Simulation summary

We ran HSE06 on a zinc–tin defect pair (Zn$_{\mathrm{Si}}$–Sn$_{\mathrm{Si}}$) in Si (silicon) (charge -1, spin 1/2, about C3v symmetry, nucleus: Si with 4 Si at 2.35 to 2.36 Å, 3.91 Å from the atom with the most spin, mean of 3 alike) and found that its spin density integrated over the atom's Voronoi cell is 0.029 electrons, its s-projected spin magnetization within the atom's PAW sphere is 0.002 electrons, its p-projected spin magnetization within the atom's PAW sphere is 0.011 electrons and its N$_d$↑ − N$_d$↓ in the atom's PAW sphere is 0.001 electrons.
We ran PBEsol on HSE06 geometries on a tungsten substitutional on silicon in 4H-silicon carbide (4H polytype, charge +1, spin 1/2, on the quasi-cubic site of Si, about Cs symmetry, nucleus: Si with 4 C at 1.87 to 1.88 Å, 3.14 Å from the atom with the most spin, mean of 2 alike) and found that its spin density integrated over the atom's Voronoi cell is 0.024 electrons.